First-principles data

LaO$_{9}$ScY$_{4}$ in Cm | ωB97X | calculated band gap E$_{g}$ 10.57 eV